First-principles data

VSb2 (space group Pnnm) | r²SCAN (remark: the magnetic order is undecided) | total magnetic moment per atom: 0.91 μB per atom
Pb3IF5 (space group P-6m2) | GGA-PBE | total magnetic moment per atom: 0.00 μB per atom
Th2RhAuSn2 (space group P63mc) | r²SCAN | total magnetic moment per atom: 0.00 μB per atom
Ta3C2 (space group Fddd) | GGA-PBE | total magnetic moment per atom: 0.00 μB per atom
LaNi2Sn2 (space group P4/nmm) | r²SCAN | total magnetic moment per atom: 0.00 μB per atom
MgTe (space group P42/mnm) | HSEsol | total magnetic moment per atom: 0.00 μB per atom
LiCN (space group Pmmn) | HSE | total magnetic moment per atom: 0.00 μB per atom
Rb5NiO2 (space group Immm) | r²SCAN | total magnetic moment per atom: 0.13 μB per atom